Computed values

* amorphous In-Ga-Zn oxide (In:Ga:Zn = 2:3:1), In atom (with a share of the trapped electrons; neighbours O at 2.08, 2.11 and 2.18 Å; nearest metal Ga at 2.71 Å; 1.66 Å from the defect) at an O vacancy (charge 0; the missing O was bonded to 2 In and 1 Ga; nearest metals Ga at 1.5 Å, In at 1.7 Å, In at 2.5 Å, Ga at 2.8 Å and Zn at 3.1 Å): HSE06 on r²SCAN geometries (remark: such values missed their lab check, which had only other elements; a learned potential made the glass) quadrupole coupling C_Q of ¹¹⁵In -407 MHz, field-gradient asymmetry η 0.34
* amorphous form of In₂O₃, In atom (bonded to 6 O at 2.10 to 2.27 Å), quenched sample no. 7, free of defects: r2SCAN (remark: such values missed their lab check, which had only other elements; a learned potential made the glass) quadrupole coupling C_Q of ¹¹⁵In -169 MHz, field-gradient asymmetry η 0.72
* amorphous In-Zn-O with In:Zn = 2:1, In atom (bonded to 6 O; to 5 O without the defect; 2.92 Å from the defect) at interstitial H (charge +1; as a hydroxyl; nearest metals Zn at 2.3 Å, Zn at 2.4 Å, In at 2.7 Å, Zn at 2.9 Å and In at 2.9 Å): r2SCAN (remark: such values missed their lab check, which had only other elements; a learned potential made the glass) quadrupole coupling C_Q of ¹¹⁵In -168 MHz, field-gradient asymmetry η 0.67
* amorphous In-Ga-O with In:Ga = 2:1, In atom (bonded to 6 O; 3.75 Å from the defect) at an O vacancy (charge 0; the missing O was bonded to 2 In and 1 Ga; nearest metals In at 1.6 Å, Ga at 1.7 Å, In at 2.6 Å, In at 3.3 Å and In at 3.6 Å): HSE06 on r²SCAN geometries (remark: such values missed their lab check, which had only other elements; a learned potential made the glass) quadrupole coupling C_Q of ¹¹⁵In -229 MHz
* amorphous mixed oxide of indium, gallium and zinc in the atomic proportions 10:1:1, In atom (bonded to 6 O at 2.06 to 2.29 Å) (the lower in coupling of 2 such), quenched sample no. 5, free of defects: r2SCAN (remark: such values missed their lab check, which had only other elements; a learned potential made the glass) quadrupole coupling C_Q of ¹¹⁵In -194 MHz, field-gradient asymmetry η 0.46
* amorphous mixed oxide of indium, gallium and zinc in the atomic proportions 3:2:1, In atom (bonded to 5 O at 2.01 to 2.35 Å), quenched sample no. 8, free of defects: HSE06 on r²SCAN geometries (remark: such values missed their lab check, which had only other elements; a learned potential made the glass) quadrupole coupling C_Q of ¹¹⁵In -318 MHz
* amorphous In-Zn-O with In:Zn = 5:1, In atom (bonded to 5 O; 3.22 Å from the defect) at interstitial H (charge -1; as H on metal; nearest metals In at 1.9 Å, In at 2.0 Å, In at 2.8 Å, Zn at 3.0 Å and In at 3.2 Å): LAK on r²SCAN geometries (remark: such values missed their lab check, which had only other elements; a learned potential made the glass; usually not the lowest form at this charge; includes a lasting rearrangement of the glass) quadrupole coupling C_Q of ¹¹⁵In -268 MHz
* amorphous In-Ga-O with In:Ga = 1:2, In atom (bonded to 6 O; 2.68 Å from the defect) at interstitial H (charge -1; as H on metal; nearest metals Ga at 1.5 Å, In at 2.7 Å, Ga at 2.8 Å, Ga at 3.5 Å and Ga at 3.6 Å): HSE06 on r²SCAN geometries (remark: such values missed their lab check, which had only other elements; a learned potential made the glass; usually not the lowest form at this charge; includes a lasting rearrangement of the glass) quadrupole coupling C_Q of ¹¹⁵In -185 MHz